At the SevenNet-l3i5 (machine-learned potential) level, trigonal Ta2Si3C5 [#156] (uniaxial ε_[0001] = -2.25%, ε⊥ = 0) shows an energy relative to the unstrained cell of 7.062 meV/atom and a uniaxial stress, positive in tension of -8.639 GPa.
At the DFT (r2SCAN) level, rhombohedral SrThBr6 [#148] ((0001) biaxial strain, ε = +1%) shows a strain normal to the (0001) plane of -0.850 %.